Sn2Ge7Si3 (P3m1) / SG4 / incompressibility: 67 GPa
AsSeF (P21/m, no. 11) / HSE06+D3(BJ) / incompressibility: 21 GPa
Zn3PdNi2Sc6 (Cmmm, no. 65) / DFT-PBEsol / incompressibility: 99 GPa
Cs3RbAs4H4 (P1) / DFT-PBEsol (remark: doubtful: it relaxed to a cell whose proportions differ from the given one's by over 8%) / incompressibility: 12 GPa
AgAuCuVTe4 (P222) / PET-MAD-S 1.6 (machine-learned potential) / incompressibility: 26 GPa
Cu3Au-type Ir3Nb / DFT-PBEsol / incompressibility: 349 GPa
W4NbTa3 (P4/mmm, no. 123) / DFT-PBEsol / incompressibility: 260 GPa
YCN2F (Cmcm, no. 63) / PET-OMAD-S (machine-learned potential) / incompressibility: 88 GPa
TaSi2C3 (P63mc, no. 186) / hybrid DFT (HSE06) / incompressibility: 222 GPa
ZrNbAlC (P63mc) / SevenNet-0 (machine-learned potential) / incompressibility: 131 GPa
TaZr3N (Pm-3m, no. 221) / DFT (LDA) / incompressibility: 175 GPa
PtCoNbSi2 (I-4m2, no. 119) / DFT-PBEsol / incompressibility: 218 GPa
Ni2Ti (Cmcm, no. 63) / DFT-PBEsol / incompressibility: 193 GPa
GaB3N3As (P3m1) / hybrid DFT (HSE06) / incompressibility: 229 GPa
Sc4CdP4S (R3m, no. 160) / PET-OMAD-S (machine-learned potential) / incompressibility: 71 GPa
Al3FeMn2 (P4/mmm, no. 123) / SevenNet-0 (machine-learned potential) / incompressibility: 150 GPa
VZr5C2N4 (P-6m2, no. 187) / PET-OMAD-S (machine-learned potential) / incompressibility: 233 GPa
CaSrBr2 (R-3m, no. 166) / PET-MAD-S 1.6 (machine-learned potential) / incompressibility: 15 GPa
Hf2ScN2 (Immm, no. 71) / DFT-PBEsol / incompressibility: 179 GPa
AlPdTa (I4mm, no. 107) / PET-OMat-S (machine-learned potential) / incompressibility: 171 GPa
In2Au4YLa5 (I4mm, no. 107) / PET-OMat-S (machine-learned potential) / incompressibility: 60 GPa
Cs4KNaAt6 (C2/m) / DFT-PBEsol / incompressibility: 10 GPa
CdMgSeS (P1, no. 1) / PET-MAD-S 1.6 (machine-learned potential) / incompressibility: 50 GPa
Zn7S5Te2 (R3m, no. 160) / PET-MAD-S 1.6 (machine-learned potential) / incompressibility: 65 GPa